First-principles data

Calculations on cubic NaI (sodium iodide) (space group F-43m, cubic) with HSE06@PBE yield a computed bandgap energy of 4.68 eV. Experiment gives NaI (phase not stated) a band gap of 5.9 eV (Tl-activated phosphor host).
Calculations on hexagonal ZrGe (zirconium monogermanide) (space group P63/mmc, hexagonal) with DFT-LDA yield a mean atomic volume of 20.3 Å³/atom.
Calculations on Mg substituting for Au (2-fold site) in Au2PbP2 (space group Cmcm) (1 in 12) with r²SCAN yield an a of 3.265 Å, a lattice constant b of 11.58 Å, a unit cell dimension c of 11.24 Å, a ⟨d⟩ from the doped site to its 2 NNs of 2.527 Å and a change in average atomic volume of 0.603 %.
With LDA (VWN), we obtain for the (110) surface of beta-Sn (space group I41/amd) (10.3 Å film) (remark: doubtful: it includes the strain energy of another functional's geometry) a surface formation energy of 0.72 J/m^2. Measurements on Sn (I41/amd) find a mean surface energy of 0.685 J/m² (at the melting point).
Calculations on S incorporated on the Sb sublattice (S_Sb) in trigonal CaZn2Sb2 (space group P-3m1, trigonal) (substituted fraction x = 1/12) with GGA-PBEsol yield a ΔE_sub of -0.57 eV.
With r²SCAN, we obtain for Ni3Fe (space group I4/mmm) a magnetic moment per atom of 1.26 μB per atom. When Fe0.25Ni0.75 (Pm-3m) is measured, the saturation moment per atom is 1.22 μB (single crystal, 300 K, atomically ordered, volume magnetization).
Calculations on a (11-20) slab of rhombohedral NaCoOTe (space group R3m, rhombohedral) (t_film = 9.8 Å) with GGA-PBEsol (remark: doubtful: the cells may differ in a second way, such as a distortion that only some of them made, so their differences needn't come from the stated change) yield an average distance from each atom to its closest neighbor of 2.113 Å, a distance between the top and bottom atomic planes of the slab of 9.304 Å and a separation of the closest pair of atoms of 1.807 Å.
With GGA-PBEsol, we obtain for a (11-20) slab of trigonal In2GaN3 (space group P3m1, trigonal) (t_film = 6.8 Å) an average distance from each atom to its closest neighbor of 1.991 Å, a distance between the top and bottom atomic planes of the slab of 5.457 Å and a separation of the closest pair of atoms of 1.853 Å.
Calculations on a 2D sheet of CrNbSe4 with HSEsol yield a maximum atom-resolved spin moment of 2.997 Bohr magnetons.
Calculations on Mg incorporated on the In sublattice (Mg_In) in rhombohedral InAlSb2 (space group R3m, rhombohedral) (substituted fraction x = 1/7) with GGA-PBE yield an a of 4.521 Å, a unit cell dimension c of 22.35 Å, a ⟨d⟩ from the doped site to its 4 NNs of 2.786 Å and a change in average atomic volume of -0.562 %.
Calculations on orthorhombic Mg4ZnO5 (space group Immm, orthorhombic) with DFT-LDA yield an elastic-constant Debye temperature T_D of 828.6 K.
Calculations on a film, in (100) orientation, of VO2 (vanadium dioxide) (ca. 11 Å thick, outermost oxygen exchanged for selenium) with PW91 yield a magnetic moment per atom of 0.34 μB per atom.
With GGA-PBE, we obtain for a neutral interstitial B atom (B_i) in cubic YRh2 (space group Fd-3m, cubic) (24-atom supercell, Rh-rich conditions) (remark: doubtful: it includes the strain energy of another functional's geometry) a ΔE_f of 1.73 eV.
With GGA-PBE, we obtain for neutral antisite Al on the Pt sublattice (Al_Pt) in trigonal PtCuAl3 (space group P3m1, trigonal) (30-atom simulation cell, with respect to the elemental phases) a ΔE_f of 3.68 eV.
With PBE+D3(BJ), we obtain for a 2D sheet of monoclinic MoSeTe (space group P21/m, monoclinic) (number of layers: 2) an average distance from each atom to its closest neighbor of 2.603 Å, a geometric thickness (center to center of the outermost atoms) of 10.33 Å and a mean interlayer spacing ⟨d⟩ of 6.600 Å.
Calculations on SiGeCO6 (space group P2) with MACE-MPA-0 (machine-learned potential) yield a formation enthalpy of -1.81 eV per atom.
Calculations on a (110) slab of cubic gallium(III) phosphide (t_film = 5.8 Å) with HSE06@PBE yield a computed bandgap energy of 1.00 eV. Experiment gives bulk GaP (zincblende, F-43m) a band gap of 2.25 eV (300 K).
With DFT-LDA, we obtain for a neutral vacant Te site (Va_Te) in monoclinic Ge4SSe2Te (space group Pm, monoclinic) (32-atom simulation cell, with respect to the elemental phases) (remark: doubtful: it includes the strain energy of another functional's geometry) a ΔE_f of 1.97 eV.
With SCAN, we obtain for a 2D sheet of Mo3TeSe5 (remark: doubtful) an ionization energy of 5.58 eV.
Calculations on cubic V12FeCoNi2 (space group Fm-3, cubic) with PET-OMat-S (machine-learned potential) yield a transverse wave speed c_T in a polycrystalline solid of 3.608 km s⁻¹ and an elastic-constant Debye temperature T_D of 515.0 K.
Calculations on As incorporated on the Se sublattice (As_Se) (site 1 of 2) in trigonal Zn3SSe2 (space group P3m1, trigonal) (substituted fraction x = 1/8) with r2SCAN0 (remark: doubtful) yield a total spin magnetic moment of the cell of 0.000 Bohr magnetons and a maximum atom-resolved spin moment of 0.000 Bohr magnetons.
With r2SCAN+D4, we obtain for an Ag substitutional (Ag_Au) in face-centered cubic gold (substituted fraction x = 1/27) (remark: doubtful) a density of states N(E) averaged over approximately E_F ± 0.4 eV of 0.327 states/eV per atom.
With DFT-LDA, we obtain for a (010) slab of monoclinic ScAl3N4 (space group Cm, monoclinic) (t_film = 8.1 Å) a computed smallest direct gap of 2.491 eV.
Calculations on orthorhombic TiNiSi2 (space group Pmmn, orthorhombic) with GGA-PBEsol yield a formation enthalpy of -0.58 eV per atom.